DFT results

We ran DFT (PBE) on the neutral point defect Ti$_{i}$ in barium titanate (BaTiO$_3$) [Cmm2, orthorhombic] ((110) biaxial strain ε = +2.4%, 30-atom cell, relative to the pure elements) (remark: doubtful) and found that its formation enthalpy is 3.35 eV. When a neutral C-on-Ge antisite in Si4Ge3C [P-43m] (32-atom cell, from the pure elements) is calculated with SCAN (remark: doubtful: it includes the strain energy of another functional's geometry), the formation enthalpy is 1.11 eV. We ran rev-vdW-DF2 on the neutral point defect Se$_{Mo}$ (site 3 of 4) in Mo4 S3 Se4 Te1 [P3m1, trigonal] (36-atom host supercell, chemical potentials taken from the elemental phases) and found that its formation enthalpy is 5.11 eV. We ran PET-OMAD-S (machine-learned potential) on the neutral point defect Sn$_{Se}$ in Pb5 S4 Se2 Sn1 [P$\bar{1}$, triclinic] (24-atom host supercell, chemical potentials taken from the elemental phases) and found that its formation enthalpy is 2.14 eV. We ran DFT (PBEsol) on a neutral N vacancy in InGaNAs [P3m1] (36-atom cell, from the pure elements) and found that its formation enthalpy is -2.48 eV. We ran revPBE+D3(BJ) on the neutral point defect V$_{Te}$ (site 3 of 3) in a sheet of Ga2 Se1 Te1 (36-atom host supercell, chemical potentials taken from the elemental phases) (remark: doubtful: it includes the strain energy of another functional's geometry) and found that its formation enthalpy is 2.21 eV. When the neutral point defect Al$_{i}$ in zirconium tantalum aluminum carbide ZrTaAlC [P$\bar{3}$m1, trigonal] (32-atom host supercell, chemical potentials taken from the elemental phases) is calculated with DFT (PBE) (remark: doubtful), the formation enthalpy is 0.60 eV. When the neutral point defect C$_{i}$ in Li-Ga compound Li$_3$Ga$_2$ [R$\bar{3}$m, rhombohedral] (35-atom simulation cell, Ga-rich chemical potentials) is calculated with DFT (PBEsol) (remark: doubtful), the formation enthalpy is 3.06 eV.